r²SCAN+rVV10 run on Gd-doped tetragonal (P42/nmc) ZrO2 with Gd on 6.25% of cation sites and compensating vacancies on 1.56% of O sites, epitaxially strained to the (111) plane of the polar phase at 0% biaxial strain, in its own lowest-energy orientation, single Zr30Gd2O63 SQS finished: theoretical density = 6.208 g cm⁻³, effective polar phonon frequency = 224 cm^-1
LAK on r²SCAN geometries run on amorphous Ga-Zn oxide (Ga:Zn = 5:1), O atom (bonded to 3 Ga and 1 Zn; 3.79 Å from the defect) at interstitial H (charge +1; as a hydroxyl; nearest metals Ga at 2.4 Å, Ga at 2.6 Å, Ga at 2.6 Å, Ga at 2.8 Å and Ga at 3.4 Å) (remark: such values missed their lab check; a learned potential made the glass; includes a lasting rearrangement of the glass) finished: ¹⁷O C_Q = -3.74 MHz
r²SCAN+rVV10 run on amorphous SiO2 with 4.1 OH per nm², reaction O-[C4H12NSi]* + WCl5 → O-WCl4* + [C4H12NSi]Cl at a full inhibitor layer of bis(dimethylamino)dimethylsilane (bound by SiMe2(NMe2)2 + H* → SiC4H12N* + C2H7N; 2.1 per nm²), less one molecule per cell,, 1.45 nm² cell (remark: not checked against measurements; one patch of a glass that a learned potential made; the reference layer relaxed to a lower form; the slab has a lower form) finished: energy of the transition state with respect to the separated reactants = 1.29 eV, surface reaction barrier starting from the adsorbed state = 2.23 eV, reaction energy with the products still adsorbed, referenced to the separated reactants = -0.39 eV, reaction energy between isolated reactants and isolated products = 0.49 eV
harmonic transition-state theory on optB88-vdW//rev-vdW-DF2 run on formation of Hhfac* and NH2* from hfac* and NH3* on Ru(0001), Hhfac: hexafluoroacetylacetone (enol), hfac: hexafluoroacetylacetonate (remark: the same calculation in rev-vdW-DF2 missed its lab check on barriers) finished: log10 of the reverse rate constant in s⁻¹ at 300 °C, per site at unit coverages = 8.7
rev-vdW-DF2 run on chlorine adatom layer on the aluminum-terminated Al3Ti(110) surface, supercell area of 1.4 nm² (remark: lies above a mixture of thinner and denser layers in rev-vdW-DF2) finished: surface work function at 5.7 adsorbates/nm² = 5.35 eV, adsorbate Bader charge, averaged over the adlayer, at 5.7 adsorbates/nm² = -0.83 e
HSE06 on r²SCAN geometries run on non-crystalline In-Ga oxide of metal composition In:Ga = 3:1, O atom (bonded to 3 In; 2.98 Å from the defect) at interstitial H (charge -1; as a hydroxyl; nearest metals In at 2.5 Å, In at 2.5 Å, In at 2.8 Å, In at 3.0 Å and In at 3.1 Å) (remark: such values missed their lab check; a learned potential made the glass; it may ionize in a larger cell; metals trap two of the electrons, and in HSE06 such forms are almost never as stable as charge +1; includes a lasting rearrangement of the glass) finished: ¹⁷O C_Q = 5.01 MHz
r²SCAN+rVV10 run on fluorinated m-HfO2(-111) with 18.3 F/nm², ligand transfer F* + SiCl3(CH3) → Cl* + SiFCl2(CH3), which hands Cl to a top Hf atom (originally bonded to 5 F and 3 O), 1.31 nm² supercell (remark: not checked against measurements; the starting site has a lower form; the surface is metastable, as it has a lower form) finished: adsorption energy of the unreacted molecule (negative = exothermic) = -0.49 eV, energy change from the separated reactants to the products as adsorbed, desorption not included = -0.27 eV, energy of the separated products relative to the separated reactants, in the most stable surface configuration found = -0.09 eV
HSE06 run on rutile (TiO2), Al_Ti center, charge 0, spin 1/2, about C1 symmetry, nucleus: Ti with 6 O at 1.84 to 2.17 Å, 2.17 Å from the atom with the most spin finished: principal value of A(⁴⁷Ti) with the smallest magnitude = 2.37 MHz, intermediate-magnitude principal value of the ⁴⁷Ti hyperfine tensor = 2.70 MHz, principal value of A(⁴⁷Ti) with the largest magnitude = 2.97 MHz, core-polarization contribution to the ⁴⁷Ti isotropic hyperfine coupling = -0.90 MHz
r²SCAN run on an O vacancy holding one H in amorphous In-Ga-Zn oxide (In:Ga:Zn = 5:1:3), charge +1, with H bonded to Ga at 1.65 Å, Zn at 1.74 Å, and 2.56 Å from the nearest O (remark: a learned potential made the glass; this method's wavenumbers just missed their lab check) finished: highest-frequency H vibrational mode (harmonic) = 1719 cm^-1, Bader charge of H = -0.48 e
HSE06 ΔSCF on r²SCAN geometries run on 4H-SiC, B_Si-F_i, 4H polytype, charge 0, on the Si site with 4 C at 1.89 to 1.90 Å, atom: F with 1 C at 1.49 Å and 1 B at 1.52 Å, part of the defect (remark: such values missed their lab check, which had only other elements) finished: ΔEB(F 1s) relative to F_C (q = +1) = -0.34 eV
HSE06 on r²SCAN+rVV10 geometries run on monoclinic (P21/c) Hf0.5Zr0.5O2 with Bi on 18.8% of the cation sites and compensating vacancies on 4.69% of the O sites, stress-free, one quasi-random Hf13Zr13Bi6O61 cell (remark: not checked against measurements) finished: theoretical bandgap (counting any defect levels) = 3.48 eV
scalar-relativistic CCSD(T) run on pair of neutral Ge and Nb atoms in vacuum, head-on approach along the lowest potential curve found, at the stated c.m. energy (remark: not checked against measurements) finished: r_min at 1000 eV = 0.616 Å, r_min at 3000 eV = 0.4386 Å
r²SCAN run on non-crystalline InGaZnO4, Zn atom (bonded to 4 O; 3.23 Å from the defect) at interstitial H (charge -1; as H on metal; nearest metals In at 1.9 Å, In at 1.9 Å, Ga at 2.8 Å, Ga at 2.8 Å and Zn at 3.2 Å) (remark: not checked against measurements; a learned potential made the glass; usually not the lowest form at this charge; includes a lasting rearrangement of the glass; without the cell's charged background, about 0.2 eV higher per unit of positive charge; with the core hole its sign may differ) finished: initial-state Zn 1s core-level binding energy shift relative to the Zn average in the defect-free film = 0.23 eV, Zn 1s BE shift (initial state only, same atom, defective minus pristine) = 0.10 eV
optB88-vdW//rev-vdW-DF2 run on reaction SiH* → H* + Si* on Si-terminated TiSi(210) (axes b < c < a) (remark: the same calculation in rev-vdW-DF2 missed its lab check) finished: forward barrier Ea,fwd, referenced to the adsorbed reactant = 0.36 eV
rev-vdW-DF2 run on SiCl3F adsorbed on Si-terminated tetragonal WSi2(112) (remark: this method missed its lab check on binding energies) finished: harmonic-oscillator adsorption free energy at 10 Pa, 200 °C = 0.81 eV, harmonic-oscillator adsorption free energy at 10 Pa, 300 °C = 1.05 eV, harmonic-oscillator adsorption free energy at 10 Pa, 400 °C = 1.28 eV
HSE06 run on Si-I, Sb_Si-V_Si, charge -2, spin 1/2, about D3d symmetry, nucleus: Sb with 6 Si at 2.82 to 2.83 Å, part of the defect, 2.82 Å from the atom with the most spin (remark: probably depends on the cell's size; sensitive to the k-mesh; the isotropic part lacks core polarization) finished: A(¹²¹Sb) principal value (smallest in magnitude) = 5357 MHz, ¹²¹Sb HFC tensor principal value (intermediate in magnitude) = 5381 MHz, ¹²¹Sb A-tensor eigenvalue with the largest absolute value = 5381 MHz
binary-encounter-Bethe (BEB) theory on Hartree-Fock orbitals with an ωB97M-V threshold run on gaseous SnPhCl3, name: trichloro(phenyl)tin (remark: not checked against measurements) finished: peak electron-impact total ionization cross section (TICS) = 23.7 Å², electron energy E_max at peak ionization cross section = 72 eV
r²SCAN-D4//PBE0-D3(BJ) run on gas-phase reaction BF3 → BF2 + F (remark: not checked against measurements) finished: 298 K enthalpy of reaction = 692.6 kJ mol⁻¹
r²SCAN+rVV10//rev-vdW-DF2 run on reaction Al(N(CH3)2)(Cp)* → Al(N(CH3)2)* + (Cp)* on Al-terminated Al3Ta(110) (remark: this method puts whole depositions too far uphill) finished: reaction energy for separately adsorbed reactants and products = 0.80 eV
r²SCAN with HSE06 band edges + a polaron self-interaction correction run on B-Ta2O5, Si_i center (remark: a lower state may be missing; an unsure finite-size correction; such peaks were too low in GaN) finished: emission peak energy for radiative hole capture in charge state +3 = 2.78 eV
HSE06 on r²SCAN+rVV10 geometries run on vacuum-separated Hf0.5Zr0.5O2 (001) slab containing 6 cation planes and constructed from the non-centrosymmetric orthorhombic structure (space group Pca2_1), polar axis: c, cation order: alternating Hf/Zr planes, cell: 1×2 (53 Å²), adsorbates per cell: 1 OH⁻ (positive face) and 1 H⁺ (negative face) (remark: this method missed its lab check; sensitive to the arrangement of H; the k-mesh can miss a band edge) finished: ionization energy from the bulk VBM at the positive polar surface = 8.85 eV, IP (bulk VBM, P⁻ surface) = 7.75 eV
ωB97M-V//ωB97X-D3(BJ) run on gaseous PEt, name: ethylphosphorus finished: P 3p character of the vertically ionized orbital = 92 %, H 1s character of the vertically ionized orbital = 6 %, RMS radius of the vertically ionized orbital = 1.5 Å
ωB97M-V//ωB97X-D3(BJ) run on gas-phase dissociation ZnH(iPr) → Zn(iPr) + H (remark: not checked against measurements) finished: bond dissociation energy (BDE) at 0 K = 3.28 eV
ωB97M-V/SMD//B3LYP-D4 run on HF2⁻ attack on the phosphosilicate glass (PSG) model cluster PO(OH)2-OSi(OH)3 in water with rupture of the P–O bond, 3 additional explicit water molecules, 1 M etchant, associative mechanism (remark: this method missed its lab check) finished: contribution of the gas-phase electronic energy to Δ‡G at T = 25 °C = 118.1 kJ mol⁻¹, implicit-solvent correction to the activation free energy at 25 °C = -21.5 kJ mol⁻¹, ΔZPVE term in ΔG‡ (25 °C) = 4.7 kJ mol⁻¹, thermal enthalpy contribution to the Gibbs free energy of activation at 25 °C = 0.4 kJ mol⁻¹, −TΔ‡S (25 °C) = -0.3 kJ mol⁻¹